Calculated properties

Calculations on bis(cyclopentadienyl)dimethylhafnium adsorbed on a full inhibitor layer of acetylacetone (enol) (bound by Hacac + OH* → C5H7O2* + H2O; 3.3 per nm²), less one molecule per cell, on amorphous HfO₂ surface bearing 6.7 OH groups per nm² (1.19 nm² slab cell, gas phase at 10 Pa) with transition-state theory on HSE06-D3(BJ)//r2SCAN+rVV10 (remark: not checked against measurements; one patch of a glass that a learned potential made; with estimated vibrations) yield a log10 of the equilibrium fractional coverage by the intact molecule at 250 °C, ignoring reactions of -8.1.
With transition-state theory on optB88-vdW//r2SCAN+rVV10, we obtain for tricarbonyl(trimethylenemethane)ruthenium adsorbed on a full inhibitor layer of N,N-dimethylaniline (bound by PhNMe2 → C8H10N* + ½ H2; 1.9 per nm²), less one molecule per cell, on clean Ru(0001) (1.57 nm² slab cell, gas phase at 10 Pa) (remark: not checked against measurements; with estimated vibrations) a log10 of the equilibrium fractional coverage by the intact molecule at 250 °C, ignoring reactions of -6.4.
Calculations on MoO2Cl2 adsorbed on a full inhibitor layer of (dimethylamino)trimethylsilane (bound by SiMe3(NMe2) + H* → SiC3H9* + C2H7N; 2.5 per nm²) on α-cristobalite SiO₂(101) with 4.9 Q³ silanols per nm² (1.63 nm² slab cell, gas phase at 10 Pa) with transition-state theory on r2SCAN+rVV10 (remark: not checked against measurements; with estimated vibrations) yield a log10 of the equilibrium fractional coverage by the intact molecule at 400 °C, ignoring reactions of -10.3.
With transition-state theory on rev-vdW-DF2//r2SCAN+rVV10, we obtain for TiCl4 adsorbed on bare TiN(100) surface (1.16 nm² slab cell, gas phase at 10 Pa) (remark: not checked against measurements) a log10 of the equilibrium fractional coverage by the intact molecule at 250 °C, ignoring reactions of 0.0.
Calculations on tricarbonyl(cycloheptatriene)molybdenum adsorbed on a full inhibitor layer of 3-hexyne (bound by hexyne → C6H9* + ½ H2; 3.3 per nm²) on clean Mo(110) (1.54 nm² slab cell, gas phase at 10 Pa) with transition-state theory on rev-vdW-DF2//r2SCAN+rVV10 (remark: not checked against measurements; with estimated vibrations) yield a log10 of the equilibrium fractional coverage by the intact molecule at 250 °C, ignoring reactions of -9.3.
Calculations on tricarbonyl(trimethylenemethane)ruthenium adsorbed on a full inhibitor layer of acetic acid (bound by AcOH + NH2* → C2H3O2* + NH3; 4.3 per nm²) on amorphous Si3N4 with 4.3 NH2 and 4.3 NH per nm² (1.16 nm² cell, gas at 10 Pa) with transition-state theory on r2SCAN+rVV10 (remark: not checked against measurements; one patch of a glass that a learned potential made; the slab has a lower form; with estimated vibrations) yield a log10 of the equilibrium fractional coverage by the intact molecule at 250 °C, ignoring reactions of -8.2.
Calculations on (cyclopentadienyl)tris(dimethylamido)hafnium adsorbed on a full inhibitor layer of diethyl sulfide (bound by Et2S → C2H5S* + C2H5*; 2.7 per nm²) on bare W(110) (1.48 nm² cell, gas at 10 Pa) with transition-state theory on optB88-vdW//r2SCAN+rVV10 (remark: not checked against measurements; with estimated vibrations) yield a log10 of the equilibrium fractional coverage by the intact molecule at 250 °C, ignoring reactions of -7.1.
With transition-state theory on rev-vdW-DF2//r2SCAN+rVV10, we obtain for HfCl4 adsorbed on a full inhibitor layer of (dimethylamino)trimethylsilane (bound by SiMe3(NMe2) → SiC5H14N* + ½ H2; 1.8 per nm²), less one molecule per cell, on bare Pt(111) (1.67 nm² cell, gas at 10 Pa) (remark: not checked against measurements; with estimated vibrations) a log10 of the equilibrium fractional coverage by the intact molecule at 250 °C, ignoring reactions of 0.0.
With transition-state theory on optB88-vdW//r2SCAN+rVV10, we obtain for HfCl4 adsorbed on a full inhibitor layer of aniline (bound by aniline + OH* → C6H6N* + H2O; 2.7 per nm²) on amorphous MoO₃ with 4.1 × 10¹⁴ OH/cm² (model of Mo native oxide) (1.46 nm² slab cell, gas phase at 10 Pa) (remark: not checked against measurements; one patch of a glass that a learned potential made; with estimated vibrations) a log10 of the equilibrium fractional coverage by the intact molecule at 250 °C, ignoring reactions of -1.3.
With transition-state theory on rev-vdW-DF2//r2SCAN+rVV10, we obtain for tricarbonyl(trimethylenemethane)ruthenium adsorbed on H-covered Si₀.₅Ge₀.₅(100)-(2×1) in which both atoms of every dimer carry one H each (1.22 nm² slab cell, gas phase at 10 Pa) (remark: not checked against measurements; one random arrangement of the alloy) a log10 of the equilibrium fractional coverage by the intact molecule at 250 °C, ignoring reactions of -10.0.
With transition-state theory on HSE06-D3(BJ)//r2SCAN+rVV10, we obtain for MoO2Cl2 adsorbed on a full inhibitor layer of (diethylamino)trimethylsilane (bound by SiMe3(NEt2) + H* → SiC3H9* + C4H11N; 2.7 per nm²), less one molecule per cell, on amorphous Al₂O₃ surface bearing 7.2 OH groups per nm² (1.11 nm² slab cell, gas phase at 10 Pa) (remark: not checked against measurements; one patch of a glass that a learned potential made; the slab has a lower form; with estimated vibrations) a log10 of the equilibrium fractional coverage by the intact molecule at 400 °C, ignoring reactions of -4.3.
With transition-state theory on rev-vdW-DF2//r2SCAN+rVV10, we obtain for bis(cyclopentadienyl)cobalt adsorbed on a full inhibitor layer of (dimethylamino)trimethylsilane (bound by SiMe3(NMe2) → SiC5H14N* + ½ H2; 2.0 per nm²), less one molecule per cell, on clean Co(0001) (1.47 nm² slab cell, gas phase at 10 Pa) (remark: not checked against measurements; with estimated vibrations) a log10 of the equilibrium fractional coverage by the intact molecule at 250 °C, ignoring reactions of -2.3.